Calculated properties

crystal & space group & case & functional & remark & result \\
\hline
Ti$_6$O & P$\bar{3}$1c & geometry optimized at the r²SCAN level & r²SCAN + Boltzmann transport with a constant relaxation time & this method missed its lab check on Hall coefficients for a constant mean free path & ordinary R$_H$ at 295 K (H ∥ a, low-field limit, negative if electron-like) 3.58 ×10⁻¹⁰ m³/C; ordinary weak-field Hall coefficient at 295 K with the field along the c axis (negative for electron-like carriers) -5.72 ×10⁻¹⁰ m³/C; 295 K ordinary Hall coeff. (low field, avg. over directions, − for electrons, + for holes) 0.481 ×10⁻¹⁰ m³/C \\
Ca$_2$Pd$_2$Ga & C2/c & r2SCAN-relaxed structure, b < c < a & r²SCAN + Boltzmann transport with a constant relaxation time & this method missed its lab check on Hall coefficients for a constant mean free path; the mean Hall coefficient's sign depends on the scattering that is assumed; so anisotropic that a polycrystal's value can lie far from the mean & 295 K ordinary Hall coeff. (low field, avg. over directions, − for electrons, + for holes) -2.94 ×10⁻¹⁰ m³/C \\
YCu$_2$Sn$_2$ & P4/nmm & geometry optimized at the r²SCAN level & PBEsol + Boltzmann transport with a constant mean free path & the same calculation in r2SCAN missed its lab check & ordinary R$_H$ at 295 K (H ∥ a, low-field limit, negative if electron-like) 2.13 ×10⁻¹⁰ m³/C; ordinary weak-field Hall coefficient at 295 K with the field along the c axis (negative for electron-like carriers) 3.32 ×10⁻¹⁰ m³/C; 295 K ordinary Hall coeff. (low field, avg. over directions, − for electrons, + for holes) 2.52 ×10⁻¹⁰ m³/C \\
NiAsSe & P213 & r2SCAN structure & LAK + Boltzmann transport with a constant mean free path & the same calculation in r2SCAN missed its lab check; the mean Hall coefficient's sign depends on the scattering that is assumed & low-field ordinary Hall constant at 295 K (positive if hole-like) 1.03 ×10⁻¹⁰ m³/C \\
TaNi3 & Pmmn & r2SCAN structure, axes a < c < b & r²SCAN + Boltzmann transport with a constant relaxation time & this method missed its lab check on Hall coefficients for a constant mean free path; so anisotropic that a polycrystal's value can lie far from the mean & ordinary R$_H$ at 295 K (H ∥ a, low-field limit, negative if electron-like) 7.37 ×10⁻¹⁰ m³/C; initial slope dρ_H/dB of the ordinary Hall resistivity for B ∥ b at 295 K (negative if electron-like) 2.70 ×10⁻¹⁰ m³/C; ordinary weak-field Hall coefficient at 295 K with the field along the c axis (negative for electron-like carriers) 2.41 ×10⁻¹⁰ m³/C; 295 K ordinary Hall coeff. (low field, avg. over directions, − for electrons, + for holes) 4.16 ×10⁻¹⁰ m³/C \\
Lu2Ni12P7 & P-6 & r2SCAN structure & HSE06 + Boltzmann transport with a constant mean free path & the same calculation in r2SCAN missed its lab check; a component's sign depends on the scattering that is assumed; so anisotropic that a polycrystal's value can lie far from the mean & ordinary R$_H$ at 295 K (H ∥ a, low-field limit, negative if electron-like) 2.65 ×10⁻¹⁰ m³/C; ordinary weak-field Hall coefficient at 295 K with the field along the c axis (negative for electron-like carriers) 5.25 ×10⁻¹⁰ m³/C; 295 K ordinary Hall coeff. (low field, avg. over directions, − for electrons, + for holes) 3.52 ×10⁻¹⁰ m³/C \\
C11b Ti$_2$Pd & - & geometry optimized at the r²SCAN level & HSE06 + Boltzmann transport with a constant mean free path & the same calculation in r2SCAN missed its lab check & ordinary R$_H$ at 295 K (H ∥ a, low-field limit, negative if electron-like) 0.977 ×10⁻¹⁰ m³/C; ordinary weak-field Hall coefficient at 295 K with the field along the c axis (negative for electron-like carriers) -0.244 ×10⁻¹⁰ m³/C; 295 K ordinary Hall coeff. (low field, avg. over directions, − for electrons, + for holes) 0.570 ×10⁻¹⁰ m³/C \\
LuCd$_3$ & Cmcm & after r2SCAN structural relaxation, unit cell with c < a < b & LAK + Boltzmann transport with a constant mean free path & the same calculation in r2SCAN missed its lab check; the mean Hall coefficient's sign depends on the scattering that is assumed & ordinary R$_H$ at 295 K (H ∥ a, low-field limit, negative if electron-like) -0.849 ×10⁻¹⁰ m³/C; initial slope dρ_H/dB of the ordinary Hall resistivity for B ∥ b at 295 K (negative if electron-like) 0.456 ×10⁻¹⁰ m³/C; ordinary weak-field Hall coefficient at 295 K with the field along the c axis (negative for electron-like carriers) 1.49 ×10⁻¹⁰ m³/C; 295 K ordinary Hall coeff. (low field, avg. over directions, − for electrons, + for holes) 0.366 ×10⁻¹⁰ m³/C \\
gamma-ZrH & - & - & PBEsol + Boltzmann transport with electron-phonon scattering & the same calculation in r2SCAN missed its lab check on Hall coefficients for a constant mean free path; so anisotropic that a polycrystal's value can lie far from the mean & ordinary R$_H$ at 295 K (H ∥ a, low-field limit, negative if electron-like) -0.091 ×10⁻¹⁰ m³/C; ordinary weak-field Hall coefficient at 295 K with the field along the c axis (negative for electron-like carriers) 2.13 ×10⁻¹⁰ m³/C; 295 K ordinary Hall coeff. (low field, avg. over directions, − for electrons, + for holes) 0.650 ×10⁻¹⁰ m³/C; phonon-limited Hall mobility at 295 K from direction-averaged transport coefficients 2.6 cm²/(V s) \\
Ti$_3$Rh$_2$In$_3$ & P$\bar{6}$2m & geometry optimized at the r²SCAN level & LAK + Boltzmann transport with a constant relaxation time & the same calculation in r2SCAN missed its lab check on Hall coefficients for a constant mean free path; a component's sign depends on the scattering that is assumed; so anisotropic that a polycrystal's value can lie far from the mean & ordinary R$_H$ at 295 K (H ∥ a, low-field limit, negative if electron-like) 5.28 ×10⁻¹⁰ m³/C; ordinary weak-field Hall coefficient at 295 K with the field along the c axis (negative for electron-like carriers) -9.44 ×10⁻¹⁰ m³/C; 295 K ordinary Hall coeff. (low field, avg. over directions, − for electrons, + for holes) 0.376 ×10⁻¹⁰ m³/C \\
Li$_2$Ca$_2$Ta$_3$O$_{10}$ & I4/mmm & geometry optimized at the r²SCAN level & HSE06 + Boltzmann transport with a constant relaxation time & the same calculation in r2SCAN missed its lab check on Hall coefficients for a constant mean free path; so anisotropic that a polycrystal's value can lie far from the mean; numerically unsure, as it hardly conducts in one direction & ordinary R$_H$ at 295 K (H ∥ a, low-field limit, negative if electron-like) 11.5 ×10⁻¹⁰ m³/C; ordinary weak-field Hall coefficient at 295 K with the field along the c axis (negative for electron-like carriers) -13.2 ×10⁻¹⁰ m³/C; 295 K ordinary Hall coeff. (low field, avg. over directions, − for electrons, + for holes) 3.28 ×10⁻¹⁰ m³/C \\
Zr$_5$Sn$_3$S & P6$_3$/mcm & geometry optimized at the r²SCAN level & LAK + Boltzmann transport with a constant mean free path & the same calculation in r2SCAN missed its lab check; a component's sign depends on the scattering that is assumed; so anisotropic that a polycrystal's value can lie far from the mean & ordinary R$_H$ at 295 K (H ∥ a, low-field limit, negative if electron-like) 0.044 ×10⁻¹⁰ m³/C; ordinary weak-field Hall coefficient at 295 K with the field along the c axis (negative for electron-like carriers) 1.49 ×10⁻¹⁰ m³/C; 295 K ordinary Hall coeff. (low field, avg. over directions, − for electrons, + for holes) 0.525 ×10⁻¹⁰ m³/C \\
tetragonal TiH$_2$ & - & - & RPBE + Boltzmann transport with electron-phonon scattering & the same calculation in r2SCAN missed its lab check on Hall coefficients for a constant mean free path & ordinary R$_H$ at 295 K (H ∥ a, low-field limit, negative if electron-like) -2.61 ×10⁻¹⁰ m³/C; ordinary weak-field Hall coefficient at 295 K with the field along the c axis (negative for electron-like carriers) -6.23 ×10⁻¹⁰ m³/C; 295 K ordinary Hall coeff. (low field, avg. over directions, − for electrons, + for holes) -3.82 ×10⁻¹⁰ m³/C; phonon-limited Hall mobility at 295 K from direction-averaged transport coefficients 9.8 cm²/(V s) \\
Y$_3$PbC & Pm$\bar{3}$m & geometry optimized at the r²SCAN level & PBEsol + Boltzmann transport with a constant mean free path & the same calculation in r2SCAN missed its lab check & low-field ordinary Hall constant at 295 K (positive if hole-like) -7.80 ×10⁻¹⁰ m³/C \\
Sr$_3$In$_4$Pb & Cmcm & structure optimized with r2SCAN, axes chosen so that c > b > a & r²SCAN+SOC + Boltzmann transport with a constant mean free path & the same calculation in r2SCAN missed its lab check; the mean Hall coefficient's sign depends on the scattering that is assumed; so anisotropic that a polycrystal's value can lie far from the mean & ordinary R$_H$ at 295 K (H ∥ a, low-field limit, negative if electron-like) -48.6 ×10⁻¹⁰ m³/C; initial slope dρ_H/dB of the ordinary Hall resistivity for B ∥ b at 295 K (negative if electron-like) -13.0 ×10⁻¹⁰ m³/C; ordinary weak-field Hall coefficient at 295 K with the field along the c axis (negative for electron-like carriers) 31.4 ×10⁻¹⁰ m³/C; 295 K ordinary Hall coeff. (low field, avg. over directions, − for electrons, + for holes) -10.1 ×10⁻¹⁰ m³/C \\
BaAl2 & Fd-3m & r2SCAN structure & PBEsol + Boltzmann transport with a constant relaxation time & the same calculation in r2SCAN missed its lab check on Hall coefficients for a constant mean free path; the mean Hall coefficient's sign depends on the scattering that is assumed & low-field ordinary Hall constant at 295 K (positive if hole-like) -0.456 ×10⁻¹⁰ m³/C \\
perovskite CaNiH$_3$ & - & geometry optimized at the r²SCAN level & r²SCAN + Boltzmann transport with a constant mean free path & this method missed its lab check & low-field ordinary Hall constant at 295 K (positive if hole-like) 1.57 ×10⁻¹⁰ m³/C \\
LaZn2Al2 & I4/mmm & r2SCAN structure & PBEsol + Boltzmann transport with a constant mean free path & the same calculation in r2SCAN missed its lab check; a component's sign depends on the scattering that is assumed & ordinary R$_H$ at 295 K (H ∥ a, low-field limit, negative if electron-like) 8.13 ×10⁻¹⁰ m³/C; ordinary weak-field Hall coefficient at 295 K with the field along the c axis (negative for electron-like carriers) 1.92 ×10⁻¹⁰ m³/C; 295 K ordinary Hall coeff. (low field, avg. over directions, − for electrons, + for holes) 6.06 ×10⁻¹⁰ m³/C \\
CaNi$_{12}$B$_6$ & R$\bar{3}$m & geometry optimized at the r²SCAN level & r²SCAN + Boltzmann transport with a constant mean free path & this method missed its lab check; the bands' parts of the mean Hall coefficient nearly cancel, so unequal scattering could change even its sign & ordinary R$_H$ at 295 K (H ∥ a, low-field limit, negative if electron-like) -0.974 ×10⁻¹⁰ m³/C; ordinary weak-field Hall coefficient at 295 K with the field along the c axis (negative for electron-like carriers) 0.339 ×10⁻¹⁰ m³/C; 295 K ordinary Hall coeff. (low field, avg. over directions, − for electrons, + for holes) -0.536 ×10⁻¹⁰ m³/C \\
LaGeI & P-3m1 & r2SCAN structure & HSE06 + Boltzmann transport with a constant mean free path & the same calculation in r2SCAN missed its lab check; without dispersion, so weakly bound layers or chains may lie too far apart; so anisotropic that a polycrystal's value can lie far from the mean; numerically unsure, as it hardly conducts in one direction & ordinary R$_H$ at 295 K (H ∥ a, low-field limit, negative if electron-like) -17.7 ×10⁻¹⁰ m³/C; ordinary weak-field Hall coefficient at 295 K with the field along the c axis (negative for electron-like carriers) -16.1 ×10⁻¹⁰ m³/C; 295 K ordinary Hall coeff. (low field, avg. over directions, − for electrons, + for holes) -17.2 ×10⁻¹⁰ m³/C \\
LaAu$_2$ & P6/mmm & geometry optimized at the r²SCAN level & LAK + Boltzmann transport with a constant relaxation time & the same calculation in r2SCAN missed its lab check on Hall coefficients for a constant mean free path; the lattice has imaginary phonons at 295 K in one or more functionals & ordinary R$_H$ at 295 K (H ∥ a, low-field limit, negative if electron-like) 0.231 ×10⁻¹⁰ m³/C; ordinary weak-field Hall coefficient at 295 K with the field along the c axis (negative for electron-like carriers) 1.02 ×10⁻¹⁰ m³/C; 295 K ordinary Hall coeff. (low field, avg. over directions, − for electrons, + for holes) 0.493 ×10⁻¹⁰ m³/C \\
C15 Laves phase BaPt$_2$ & - & geometry optimized at the r²SCAN level & r²SCAN + Boltzmann transport with a constant mean free path & this method missed its lab check; the mean Hall coefficient's sign depends on the scattering that is assumed & low-field ordinary Hall constant at 295 K (positive if hole-like) -4.30 ×10⁻¹⁰ m³/C \\
LaPtIn & P$\bar{6}$2m & geometry optimized at the r²SCAN level & HSE06 + Boltzmann transport with a constant relaxation time & the same calculation in r2SCAN missed its lab check on Hall coefficients for a constant mean free path & ordinary R$_H$ at 295 K (H ∥ a, low-field limit, negative if electron-like) 2.08 ×10⁻¹⁰ m³/C; ordinary weak-field Hall coefficient at 295 K with the field along the c axis (negative for electron-like carriers) 11.2 ×10⁻¹⁰ m³/C; 295 K ordinary Hall coeff. (low field, avg. over directions, − for electrons, + for holes) 5.12 ×10⁻¹⁰ m³/C \\
SrPt2As2 & P4/nmm & r2SCAN structure & HSE06 + Boltzmann transport with a constant relaxation time & the same calculation in r2SCAN missed its lab check on Hall coefficients for a constant mean free path; so anisotropic that a polycrystal's value can lie far from the mean & ordinary R$_H$ at 295 K (H ∥ a, low-field limit, negative if electron-like) 6.35 ×10⁻¹⁰ m³/C; ordinary weak-field Hall coefficient at 295 K with the field along the c axis (negative for electron-like carriers) -2.30 ×10⁻¹⁰ m³/C; 295 K ordinary Hall coeff. (low field, avg. over directions, − for electrons, + for holes) 3.47 ×10⁻¹⁰ m³/C \\